| Crystal | Symmetry | Case | Method | Remark | Result | experimental value |
|---|---|---|---|---|---|---|
| Li4ZrCO6 | C2, #5 | - | r2SCAN+rVV10 | doubtful | hole mass (harmonic mean over directions) 2.182 m_e | - |
| orthorhombic LISe | - | (010) plane strained biaxially by -2% | WC | - | hole mass (harmonic mean over directions) 0.470 m_e; energy relative to the unstrained cell 3.136 meV/atom; mean in-plane stress, positive in tension -0.920 GPa | - |
| AgHgBiS3 | Cc, #9 | - | DFT (LDA) | - | hole mass (harmonic mean over directions) 0.441 m_e | - |
| AlB7N8 | Cm | - | PBE+D3(BJ) | doubtful | hole mass (harmonic mean over directions) 1.065 m_e | - |
| Pb6Zn2S3Se5 | Pm | - | DFT-PBEsol | - | hole mass (harmonic mean over directions) 0.487 m_e | - |
| MgZn7O8 | Cm | +3% uniaxial strain along [100], other dimensions held | PBE+D3(BJ) | - | hole mass (harmonic mean over directions) 0.577 m_e; energy relative to the unstrained cell 6.646 meV/atom; uniaxial stress, positive in tension 5.631 GPa | - |
| CdPb5S6 | Cmm2, #35 | - | GLLB-SC | - | hole mass (harmonic mean over directions) 0.316 m_e | - |
| WMo3Te8 | Imm2 | -2.4% biaxial strain in the (001) plane | rev-vdW-DF2 | - | hole mass (harmonic mean over directions) 1.465 m_e; energy relative to the unstrained cell 9.767 meV/atom; mean in-plane stress, positive in tension -2.670 GPa | - |
| SrAl2SnO6 | I-42m, #121 | - | DFT (r2SCAN) | - | hole mass (harmonic mean over directions) 1.266 m_e | - |
| CdHgZnTe3 | Cc, #9 | - | DFT-PBE | doubtful: the gap is so narrow that the bands may be inverted | hole mass (harmonic mean over directions) 0.067 m_e | - |
| LiGaSTe | Aem2, #39 | - | DFT-PBE | doubtful | hole mass (harmonic mean over directions) 0.807 m_e | - |
| Ti2Pd2AlP | R3m, #160 | - | DFT-PBEsol | - | hole mass (harmonic mean over directions) 0.767 m_e | - |
| CdZn5O6 | Pmm2 | - | DFT-PBEsol | - | hole mass (harmonic mean over directions) 0.270 m_e | - |
| Mg2GeSnO6 | Cc | +1.5% biaxial strain in the (100) plane | DFT (r2SCAN) | doubtful | hole mass (harmonic mean over directions) 5.391 m_e | - |
| ScInGaN3 | C2/m, #12 | - | DFT-PBEsol | - | hole mass (harmonic mean over directions) 0.521 m_e | - |
| Si2GeN4 | P21/m, #11 | shear strain of +1.2% between the [100] and [010] directions | GFN1-xTB (tight binding) | - | hole mass (harmonic mean over directions) 2.087 m_e; energy relative to the unstrained cell 0.312 meV/atom; shear stress 0.703 GPa | - |
| ZrSiC2 | P3m1 | - | DFT-PBEsol | - | hole mass (harmonic mean over directions) 0.721 m_e | - |
| Na3Ag3O2I2 | P-4m2 | +2% biaxial strain in the (001) plane | DFT-PBEsol | doubtful | hole mass (harmonic mean over directions) 1.258 m_e | - |
| monoclinic soda ash | - | (001) plane strained biaxially by +0.75% | DFT (r2SCAN) | doubtful | hole mass (harmonic mean over directions) 3.172 m_e | - |
| YGa2N3 | P-3m1, #164 | - | r2SCAN+rVV10 | - | hole mass (harmonic mean over directions) 0.712 m_e | - |
| Ga2SeS | - | free-standing 2D crystal | DFT-PBE | - | hole mass (harmonic mean over directions) 2.904 m_e | - |
| Pb7S4Se3 | R3m, #160 | - | DFT (LDA) | doubtful: the gap is so narrow that the bands may be inverted | hole mass (harmonic mean over directions) 0.089 m_e | - |
| InGaScAlO6 | R3, #146 | +1% [0001] uniaxial strain, lateral dimensions fixed | DFT-PBEsol | doubtful | hole mass (harmonic mean over directions) 2.518 m_e | - |
| GaAl6N7 | R3m, #160 | 20 GPa | DFT-PBEsol | - | hole mass (harmonic mean over directions) 0.742 m_e | - |
| cubic zinc(II) sulfide | - | - | DFT-PBE | - | hole mass (harmonic mean over directions) 0.372 m_e | hole mass 0.59 m_e (zincblende, 300 K) |
| PbTiO3 | Amm2 | - | DFT (r2SCAN) | - | hole mass (harmonic mean over directions) 0.495 m_e | - |
| Hf2ZrTiO8 | C222, #21 | - | rev-vdW-DF2 | doubtful | hole mass (harmonic mean over directions) 2.579 m_e | - |
| Sn3S4Se2 | P3m1, #156 | - | LAK | - | hole mass (harmonic mean over directions) 0.758 m_e | - |
| MoSeTe | P-6m2, #187 | - | r2SCAN+D3(BJ) | - | hole mass (harmonic mean over directions) 0.981 m_e | - |
| Li2TaNbO6 | R-3, #148 | [0001] axis strained uniaxially by -2.4% | DFT-PBEsol | doubtful | hole mass (harmonic mean over directions) 0.820 m_e | - |
| Al8P4Sb3As | R3m, #160 | - | DFT-PBEsol | - | hole mass (harmonic mean over directions) 0.234 m_e | - |
| In3Al4P3As4 | R3m, #160 | 4.5 GPa | DFT-PBEsol | - | hole mass (harmonic mean over directions) 0.261 m_e | - |